DFT results

formula  theory  remark  reaction energy to form it from the gases CH4, SiH4 and H2 [eV]
adsorbed SiH2CH3 on Co/Si-terminated CoSi2(110)  r²SCAN+rVV10//rev-vdW-DF2  the same calculation in rev-vdW-DF2 missed its lab check  -1.08